{"compound": "low-density amorphous structure of InGaZnO4 at 5.24 grams per cubic centimetre", "system": "O atom (neighbours Ga at 1.78 Å (which has 2 O), Zn at 1.94 Å (4 O), Zn at 1.96 Å (4 O); 2.9 Å from the defect) at an O vacancy holding one H (charge 0; as H on metal; the missing O was bonded to 2 Ga and 1 Zn; nearest metals Ga at 1.7 Å, Ga at 1.8 Å, Zn at 3.1 Å, Zn at 3.4 Å and In at 3.8 Å)", "method": "HSE06 on r2SCAN geometries", "remark": "a learned potential made the glass; this form is never the stable one in HSE06", "s-orbital spin population in the atom's PAW sphere [electrons]": 0.003, "p component of the local spin magnetization in the PAW sphere [electrons]": 0.064}